Task: estimate the ωB97M-V/SMD//B3LYP-D4 result for solution-phase oxidation of the Ge-Ge linkage of GeH₂(OH)-GeH₃ (a molecular cluster representing germanium) by H₂O₂ together with NH₃ in water (3 more explicit waters, c(etchant) = 1 mol/L, etchant preassembled, oxidation in one step) (remark: this method missed its lab check; the change with temperature is unreliable; ωB97M-V's barriers for Ge and SiGe are far above those from measured etch rates).
Answer: largest free energy barrier at 80 °C measured from the reactants or any preceding minimum 124.6 kJ/mol and log10 of the reaction rate per bond in 1/s from the Eyring equation at 80 °C with the preassociated etchant complex at 1 M -5.6

Task: estimate the ωB97M-V/SMD//B3LYP-D4 result for aq. H₂O₂ oxidation of Zn(OH)(H₂O)₂-TeH (Zn-Te bond, ZnTe cluster model) (with 3 extra water molecules treated explicitly, 1 mol L⁻¹ etchant, oxidation via a multistep mechanism) (remark: this method missed its lab check; the change with temperature is unreliable; probably too high, as this functional overestimates saddles with a long O-O bond; the metal has fewer neighbors than in many solids, so may react far more easily than its film; the metal may hold too few waters; ωB97M-V's barriers on metals are below measured ones).
Answer: largest free energy barrier at 80 °C measured from the reactants or any preceding minimum 107.3 kJ/mol and log10(k_Eyring/s⁻¹) per bond at 80 °C with 1 mol/L etchant -3.0

Q: What does ωB97M-V/SMD//B3LYP-D4 give for attack by two HF(aq) on the SiN_x model cluster Si(NHSiH₃)(NH₂)₂-NHSiH₃ with rupture of the Si–N bond (3 extra explicit H2O, [preassociated etchant] = 1 M, associative mechanism) (remark: this method missed its lab check; the change with temperature is unreliable; probably overstates the barrier, as another protonated group would leave first; ωB97M-V's Si-N barriers are far below those from measured etch rates)?
A: The largest free energy barrier at 80 °C measured from the reactants or any preceding minimum is 46.2 kJ/mol and the log10 of the reaction rate per bond in 1/s from the Eyring equation at 80 °C with the preassociated etchant complex at 1 M is 6.0.

Task: estimate the ωB97M-V/SMD//B3LYP-D4 result for the aqueous cleavage of the Si-O bond of Si(OSiH3)(OH)2-OSiH3 (a cluster model of SiO2) by H3PO4 with H3O⁺ (3 further explicit waters, etchant at 1 mol/L, its parts already together, associative path) (remark: this method missed its lab check; the change with temperature is unreliable).
Answer: largest free energy barrier at 80 °C measured from the reactants or any preceding minimum 87.1 kJ/mol, log10 of the reaction rate per bond in 1/s from the Eyring equation at 80 °C with the preassociated etchant complex at 1 M 0.0, largest free energy barrier at 160 °C measured from the reactants or any preceding minimum 107.2 kJ/mol and log10 of the reaction rate per bond in 1/s from the Eyring equation at 160 °C with the preassociated etchant complex at 1 M 0.0

Q: What does ωB97M-V/SMD//B3LYP-D4 give for NH₂O⁻-mediated Ge–Si bond scission in the SiGe model cluster Ge(OH)₃-SiH₃ in water (3 additional explicit water molecules, 1 M etchant, associative mechanism) (remark: this method missed its lab check; the change with temperature is unreliable; B3LYP-D4 and ωB97M-V disagree, so the saddle may be misplaced; ωB97M-V's barriers for Ge and SiGe are far above those from measured etch rates)?
A: The largest free energy barrier at 80 °C measured from the reactants or any preceding minimum is 100.7 kJ/mol and the log10(k_Eyring/s⁻¹) per bond at 80 °C with 1 mol/L etchant is -2.0.

Q: What does ωB97M-V/SMD//B3LYP-D4 give for the aqueous cleavage of the Hf-O bond of Hf(OSiH3)2(OH)-OSiH3 (a cluster model of a silicate of Hf) by acid hydrolysis with H3O⁺ (3 further explicit waters, etchant at 1 mol/L, hydrolysis) (remark: this method missed its lab check; the change with temperature is unreliable; the metal has fewer neighbors than in many solids, so may react far more easily than its film; the metal may hold too few waters; ωB97M-V's barriers on metals are below measured ones; forms with a further bridge, which can be much lower, were left out)?
A: The largest free energy barrier at 80 °C measured from the reactants or any preceding minimum is 57.6 kJ/mol, the log10(k_Eyring/s⁻¹) per bond at 80 °C with 1 mol/L etchant is 4.3, the largest free energy barrier at 160 °C measured from the reactants or any preceding minimum is 59.4 kJ/mol and the log10(k_Eyring/s⁻¹) per bond at 160 °C with 1 mol/L etchant is 5.8.

Task: estimate the ωB97M-V/SMD//B3LYP-D4 result for the aqueous cleavage of the Zr-N bond of Zr(OH)3-NHZr(OH)3 (a cluster model of the oxidised surface of a nitride of Zr) by water (3 further explicit waters, in pure water, hydrolysis) (remark: this method missed its lab check; the change with temperature is unreliable; rough, as its top isn't a saddle; the metal has fewer neighbors than in many solids, so may react far more easily than its film; the metal may hold too few waters; ωB97M-V's barriers on metals are below measured ones; forms with a further bridge, which can be much lower, were left out).
Answer: largest free energy barrier at 80 °C measured from the reactants or any preceding minimum 55.4 kJ/mol, log10 k (Eyring, per bond, k in s⁻¹, 80 °C, pure water) 4.7, largest free energy barrier at 160 °C measured from the reactants or any preceding minimum 57.4 kJ/mol and log10 k (Eyring, per bond, k in s⁻¹, 160 °C, pure water) 6.0

Task: estimate the ωB97M-V/SMD//B3LYP-D4 result for the oxidation of the Si-Si bond in the SiF₃-Si(SiH₃)(GeH₃)₂ cluster (a model for SiGe) by the HO₂⁻ anion in aqueous medium (with 3 extra water molecules treated explicitly, 1 mol L⁻¹ etchant, oxidation via a multistep mechanism) (remark: this method missed its lab check; the change with temperature is unreliable).
Answer: largest free energy barrier at 80 °C measured from the reactants or any preceding minimum 39.6 kJ/mol and log10(k_Eyring/s⁻¹) per bond at 80 °C with 1 mol/L etchant 7.0